DFT results

* Ta4GeSiN2 (P-6m2): SCAN (remark: doubtful: it includes the strain energy of another functional's geometry) formation energy from the elements -0.55 eV/atom
* Ca4B2O6BrCl (P3m1): HSE06 (remark: doubtful: it includes the strain energy of another functional's geometry) formation energy from the elements -2.84 eV/atom
* ZrWSn2S8 (C2/m): HSE06 formation energy from the elements -0.69 eV/atom
* Ag4OSe (P4mm): SCAN+rVV10 formation energy from the elements -0.02 eV/atom
* MgBaO2 (P4/nmm): LDA (remark: doubtful: it includes the strain energy of another functional's geometry) formation energy from the elements -2.88 eV/atom
* Zn3MgS4 (P-43m): PBEsol formation energy from the elements -0.96 eV/atom
* TiNi2Al9 (P-1): r2SCAN formation energy from the elements -0.23 eV/atom
* In4AsSb3 (Pmm2): PET-OMat-S (machine-learned potential) formation energy from the elements -0.14 eV/atom
* Zn3S2Se (Pmn21): r2SCAN formation energy from the elements -0.94 eV/atom
* Ag3Y2 (I4/mmm): SevenNet-0 (machine-learned potential) formation energy from the elements -0.34 eV/atom
* rock-salt MgSe (Fm-3m): RPA@r2SCAN formation energy from the elements -1.52 eV/atom [expt.: formation enthalpy -272 kJ/mol, or -1.41 eV/atom (NaCl type (B1), 298 K)]
* Mo6AgNi (Pm-3): HSE06 formation energy from the elements 0.35 eV/atom
* In7N2P4As (R3m): MACE-MPA-0 (machine-learned potential) formation energy from the elements -0.03 eV/atom
* AuPdRhZr (Pmmm): r2SCAN+SOC formation energy from the elements -0.77 eV/atom
* CdZnLi2Rb2Se4 (C222): r2SCAN formation energy from the elements -1.24 eV/atom
* Cu2Rh4Zr5Hf (I4mm): vdW-DF-cx (remark: doubtful: it includes the strain energy of another functional's geometry) formation energy from the elements -0.57 eV/atom